Calculated properties

## Fe2P-type dimanganese phosphide (space group P-62m)
r²SCAN results
mass per unit volume: 6.26 g/cm^3
formation energy with respect to competing phases: 13 meV atom⁻¹
E_coh: 3.82 eV atom⁻¹
total DOS at the Fermi energy: 0.48 per eV per atom
measured: density 6.32 g/cm³ (Fe2P type)

## Ag3ScO3 (space group P63/mmc)
r²SCAN results
mass per unit volume: 7.05 g/cm^3
formation energy with respect to competing phases: 215 meV atom⁻¹
E_coh: 4.30 eV atom⁻¹
total DOS at the Fermi energy: 0.04 per eV per atom

## Li2P4S11 (space group C2)
r²SCAN results
mass per unit volume: 2.07 g/cm^3
E_coh: 3.37 eV atom⁻¹

## NH4CuF3 (space group Fdd2)
r2SCAN+U results
mass per unit volume: 2.93 g/cm^3
formation energy with respect to competing phases: 24 meV atom⁻¹